Simulation summary

hexagonal V₅WN₆ [P6̄2m]
functional: LDA
remark: doubtful: the cell and its end members may not have kept one structure
excess enthalpy over a mechanical mixture of P6̄m2 WN and P6̄m2 VN: -67.23 meV per atom